Task: estimate the r2SCAN result for Sn<sub>2</sub>Si<sub>5</sub>GeC<sub>2</sub> (Cm).
Answer: calculated VBM–CBM gap 0.00 eV

Task: estimate the LDA result for Re substituting for Zn in wurtzite ZnS (P63mc) (1 in 24) (remark: doubtful: it includes the strain energy of another functional's geometry).
Answer: substitution energy 5.08 eV

Task: estimate the r2SCAN result for a neutral N vacancy (next to 4 Al) in AlBN<sub>2</sub> (P-4m2) (supercell of 32 atoms).
Answer: total magnetization of the cell 0.999 μB and maximum spin magnetic moment on a single atom 0.061 μB

Task: estimate the optPBE-vdW result for a neutral Ni vacancy (next to 4 Fe and 8 Ni) in MnFeNi<sub>6</sub> (P4/mmm) (32-atom supercell, referenced to the pure elements) (remark: doubtful: it includes the strain energy of another functional's geometry).
Answer: ΔE<sub>f</sub> 1.42 eV

Q: What does HISS give for Cu<sub>2</sub>HgSiS<sub>2</sub>Se<sub>2</sub> (C2)?
A: The calculated widest gap in the density of states around E<sub>F</sub> is 1.645 eV and the calculated ε(lowest unoccupied) − ε(highest occupied) is 1.645 eV.

Task: estimate the r2SCAN result for a Cu-on-Ag substitution in Ru<sub>6</sub>IrAg (P4/mmm) (sublattice concentration 1/4).
Answer: lattice constant a 3.805 Å, lattice parameter c 7.656 Å, average distance from the impurity site to the 12 nearest atoms 2.677 Å and relative change in mean atomic volume -0.927 %

Task: estimate the TM result for AgZn<sub>2</sub>AlSe<sub>4</sub> (I-42m) (remark: doubtful: it includes the strain energy of another functional's geometry).
Answer: ΔH<sub>f</sub> -0.55 eV/atom

Q: What does PBEsol give for the Sc<sub>7</sub>Co<sub>2</sub>Se<sub>2</sub>(010) surface (Imm2) (20.7 Å thick)?
A: The average DOS within approximately ±0.2 eV of the Fermi level is 0.925 states/eV per atom.

Q: What does HSE06 give for a neutral Ba vacancy (site 2 of 2) in BaBr<sub>2</sub> (P31m) (supercell of 27 atoms)?
A: The calculated widest gap in the density of states around E<sub>F</sub> is 5.065 eV, the calculated ε(lowest unoccupied) − ε(highest occupied) is 0.000 eV, the total magnetization of the cell is 2 μB and the maximum spin magnetic moment on a single atom is 0.246 μB.

Task: estimate the r2SCAN+SOC result for a neutral Ge vacancy (site 1 of 7) in Ge<sub>7</sub>S<sub>2</sub>Te<sub>5</sub> (Cm) (56-atom supercell, referenced to the pure elements) (remark: doubtful: it includes the strain energy of another functional's geometry).
Answer: ΔE<sub>f</sub> 0.08 eV

Q: What does WC give for BaPt2P3 (P21/c) (remark: doubtful: it includes the strain energy of another functional's geometry)?
A: The ΔH<sub>f</sub> is -0.91 eV/atom.

Task: estimate the PBEsol result for a Ge-on-Al substitution in AlTaC<sub>2</sub> (P3m1) (sublattice concentration 1/9).
Answer: substitution energy 1.74 eV

Q: What does r2SCAN+SOC give for a neutral F interstitial in AgTeF<sub>6</sub> (Fm-3m) (32-atom supercell, referenced to the pure elements)?
A: The ΔE<sub>f</sub> is 0.22 eV.

Task: estimate the r2SCAN result for a Hg-on-Al substitution in AuAlS<sub>2</sub> (C2/c) (12.5% Hg substitution).
Answer: lattice constant a 14.57 Å, length of lattice vector b 3.623 Å, lattice parameter c 6.219 Å, average distance from the impurity site to the 6 nearest atoms 2.634 Å and relative change in mean atomic volume 2.932 %

Q: What does MS1 give for a neutral Te interstitial in ordered ZnS<sub>0.25</sub>Te<sub>0.75</sub> (Amm2) (supercell of 32 atoms)?
A: The calculated widest gap in the density of states around E<sub>F</sub> is 1.274 eV and the calculated ε(lowest unoccupied) − ε(highest occupied) is 1.274 eV.

Task: estimate the r2SCAN result for a Ta-on-Ca substitution in Ca<sub>3</sub>AlO (Pm-3m) (sublattice concentration 1/24) (remark: doubtful).
Answer: substitution energy 2.43 eV

Task: estimate the r2SCAN result for a neutral Al interstitial in RhCo2Al4 (R-3m) (28-atom cell).
Answer: average DOS within approximately ±0.4 eV of the Fermi level 0.366 states/eV per atom

Task: estimate the HSE06 result for the (110) surface of Ba4SrAu5 (P4/mmm) (8.3 Å film) (remark: doubtful: it includes the strain energy of another functional's geometry).
Answer: surface energy per unit area 0.46 J m-2

Task: estimate the r2SCAN result for the Hf<sub>3</sub>Cu(110) surface (P4/mmm) (6.6 Å thick).
Answer: surface energy per unit area 1.93 J m-2

Q: What does PBEsol give for an Al-on-Si substitution (site 3 of 4) in SnGeSi<sub>4</sub>N<sub>8</sub> (Pm) (sublattice concentration 1/8)?
A: The lattice constant a is 7.926 Å, the length of lattice vector b is 3.033 Å, the lattice parameter c is 7.971 Å, the average distance from the impurity site to the 4 nearest atoms is 1.831 Å and the relative change in mean atomic volume is 1.868 %.

Task: estimate the HSE06 result for a vanadium-on-As substitution in Cu<sub>3</sub>AsS<sub>4</sub> (P-43m) (sublattice concentration 1/4).
Answer: substitution energy -2.54 eV

Task: estimate the rVV10 result for Mo<sub>3</sub>S<sub>5</sub>Te (Cm).
Answer: hole conductivity effective mass (directional harmonic mean) 0.915 m0, G<sub>H</sub> 30.86 GPa, polycrystalline Young's modulus (Hill) 77.14 GPa and VRH Poisson's ratio 0.250

Q: What does LDA give for a neutral S vacancy (next to 4 Cd) in Cd3Zn3S2Se4 (P3m1) (48-atom cell, from the pure elements) (remark: doubtful: it includes the strain energy of another functional's geometry)?
A: The ΔE<sub>f</sub> is 3.22 eV.

Task: estimate the HSE06 result for the (110) surface of YScN2 (I41/amd) (13.3 Å film).
Answer: calculated VBM–CBM gap 1.49 eV

Q: What does MS-B86bl give for Nb<sub>2</sub>CN (Cmc2<sub>1</sub>) (remark: doubtful: it includes the strain energy of another functional's geometry)?
A: The ΔH<sub>f</sub> is -0.64 eV/atom.

Task: estimate the BEEF-vdW result for Cu<sub>4</sub>SiGeTe<sub>6</sub> (Cm).
Answer: average DOS within approximately ±0.4 eV of the Fermi level 0.278 states/eV per atom and Cu<sub>2</sub>GeTe<sub>3</sub>–Cu<sub>2</sub>SiTe<sub>3</sub> mixing energy (Imm2 endmembers as reference) -1.383 meV/atom

Q: What does PBEsol+DMFT give for antiperovskite Co<sub>3</sub>SnC (Pm-3m)?
A: The maximum long-time d-shell magnetic moment in the paramagnetic phase is 0.279 μB and the largest equal-time local magnetic moment of any d shell is 1.416 μB.

Q: What does r2SCAN give for Mg<sub>6</sub>SeS<sub>5</sub> (Pm)?
A: The conduction-band effective mass is 0.27 m0.

Q: What does SevenNet-0 (machine-learned potential) give for neutral Bi on the Cd site in Cd<sub>2</sub>BiAsO<sub>6</sub> (Cmc2<sub>1</sub>) (40-atom supercell, referenced to the pure elements)?
A: The ΔE<sub>f</sub> is -0.09 eV.

Task: estimate the BEEF-vdW result for In<sub>2</sub>GaAsSb<sub>2</sub> (P-4m2).
Answer: calculated ε(lowest unoccupied) − ε(highest occupied) 0.000 eV

Task: estimate the SCAN result for a freestanding sheet of Tl<sub>2</sub>ReBr<sub>6</sub> (C2/m) (1 ML) (remark: not the ground state).
Answer: conduction-band effective mass 0.88 m0

Q: What does r2SCAN+rVV10 give for a neutral Ti vacancy (site 3 of 3) in LiTi<sub>3</sub>O<sub>6</sub> (R3) (40-atom supercell, referenced to the pure elements) (remark: doubtful: it includes the strain energy of another functional's geometry)?
A: The ΔE<sub>f</sub> is 3.55 eV.